{"formula": "[Ge(C₇H₄O₃)(OH)₃]- (solvent: water)", "case": "trigonal bipyramidal, singlet, ligand bound by 1 carboxyl O and 1 phenolic O; ligand, in any protonation state: salicylate", "xc": "ωB97M-V/SMD//B3LYP-D4 with no outer waters", "intrinsic atomic orbital charge on Ge [e]": 1.73, "intrinsic atomic orbital charge on the salicylate ligand [e]": -1.22, "mean intrinsic atomic orbital charge per hydroxide ligand [e]": -0.50, "intrinsic atomic orbital charge on the most positive H [e]": 0.404}